First-principles data

According to LAK on r2SCAN geometries, the nearest metal to an H on metal at an O vacancy holding two H (charge +2) in amorphous InGaZnO_x (In/Ga/Zn molar ratio 1/3/6) (remark: such values missed their lab check; a learned potential made the glass; some sites aren't minima in HSE06; some sites include a lasting rearrangement of the glass) has a ⁷¹Ga nuclear quadrupole coupling constant C_Q (mean absolute value, 6 sites with Ga in that position) of 18.7 MHz, a min abs(C_Q) of ⁷¹Ga for 6 sites with Ga as that atom of 11.0 MHz, a largest absolute ⁷¹Ga NQCC (C_Q) across 6 sites where that atom is Ga of 26.6 MHz and a 1σ scatter in the magnitude of C_Q(⁷¹Ga) over 6 sites occupied by Ga of 5.1 MHz.
At the HSE06 on r2SCAN geometries level, the metal atom (of those within 4 Å) whose 1s level changes most at an O vacancy (charge +2) in amorphous In-Ga oxide (In:Ga = 2:1) (remark: such values missed their lab check; a learned potential made the glass; some sites aren't minima in HSE06; some sites include a lasting rearrangement of the glass) shows a ⁷¹Ga nuclear quadrupole coupling constant C_Q (mean absolute value, 14 sites with Ga in that position) of 22.4 MHz, a min abs(C_Q) of ⁷¹Ga for 14 sites with Ga as that atom of 9.4 MHz, a largest absolute ⁷¹Ga NQCC (C_Q) across 14 sites where that atom is Ga of 34.2 MHz and a 1σ scatter in the magnitude of C_Q(⁷¹Ga) over 14 sites occupied by Ga of 7.5 MHz.